Al2InGa3Sb6 (space group Cm)
functional: HSE03
calculated smallest direct gap: 0.577 eV

Mg3Ni18Pt2B6 (space group Immm), dopants on nearby sites
functional: r²SCAN
interaction energy of the pair (negative for attraction): 0.260 eV

ordered HgS0.8Se0.2 (space group I-4m2), (100) surface plane, 4.2 Å thick
functional: WC
electron affinity: 3.99 eV

KLaZrTiO6 (space group I-4)
functional: MS2
formation energy: -3.29 eV per atom

wurtzite GaN (space group P63mc), (10-10) surface, 8.4 Å film
functional: LDA
calculated smallest direct gap: 1.514 eV
experiment: bulk GaN (wurtzite, P63mc): band gap 3.4 eV (at Γ)

HfTiSe2Te2 (space group P2/m), I substituting for Se, 1 in 8
functional: PBE+D3(BJ)
lattice constant a: 6.409 Å
lattice constant b: 3.695 Å
lattice constant c: 6.457 Å
mean distance from the doped site to its 3 nearest neighbours: 2.914 Å
change in volume per atom: 2.758 %

HfTa3C4 (space group Pm-3m), neutral C vacancy (VC) (next to 2 Hf and 4 Ta), 32-atom simulation cell
functional: RPBE
density of states within about 0.4 eV of the Fermi level: 0.308 states/eV per atom

ScSbSeTe2 (space group R3m)
functional: PBE+D3(BJ)
volume: 27.7 Å³ per atom

ordered Ge0.125Si0.875 (space group R3), Sb-on-Ge substitution (SbGe), 1/4 substitution
functional: r²SCAN
lattice constant a: 9.504 Å
lattice constant c: 5.784 Å
mean distance from the doped site to its 4 nearest neighbours: 2.608 Å
change in volume per atom: 1.276 %

Si2CN4 (space group Aea2), (100) surface plane, 5.5 Å thick
functional: PBE0@PBE
ionization potential: 7.68 eV

HgMg4Te5 (space group I-4)
functional: SevenNet-0 (machine-learned potential)
volume: 35.0 Å³ per atom

GaAl2PAs2 (space group P3m1), neutral As-on-Ga antisite, 24-atom cell, from the pure elements
functional: MACE-MPA-0 (machine-learned potential)
formation energy: 1.59 eV

MoN (space group P63/mmc), O substituting for N, 1 in 16
functional: PBE
substitution energy: -0.50 eV

ordered GeS0.5Se0.5, 2D form
functional: PBE
calculated widest gap near the Fermi level: 1.085 eV
calculated gap between filled and empty levels: 1.085 eV

ordered Sn0.2Ge0.4Si0.4 (space group Cm)
functional: PBEsol
formation energy: 0.07 eV per atom

ordered AlP0.25As0.75 (space group Amm2)
functional: r²SCAN
mean electron effective mass: 0.30 electron masses